{"formula": "Al5P4As", "sg": "I-4m2, #119", "case": "uniaxially strained by -2.4% along [100]", "xc": "ωB97X", "remark": "doubtful: the k-mesh, or the interpolation on it, may be too coarse", "calculated minimum vertical band gap [eV]": 7.724}
{"formula": "YZnSbO", "sg": "P4/nmm, #129", "xc": "PBEsol", "calculated minimum vertical band gap [eV]": 0.543}